First-principles data

wurtzite gallium(III) nitride [P6_3mc], Cu replacing Ga (CuGa), charge 0, spin 1, about Cs symmetry, nucleus: Ga with 4 N at 1.94 to 1.96 Å, 3.19 Å from the atom with the most spin, mean of 2 alike by HSE06 hybrid DFT (remark: the isotropic part lacks core polarization) => A_iso(⁶⁹Ga) -22.8 MHz, Ga-69 dipolar hyperfine constant A_dip (A∥ = A_iso + 2A_dip) 0.86 MHz